- H₂FeO₂, two-dimensional (2D) nanosheet, ε_biax = +1% in plane: r²SCAN+rVV10 net spin moment 0.8 μB per atom
- Ag₂ZnCrF₇ [Imma, no. 74]: r²SCAN net spin moment 0.3 μB per atom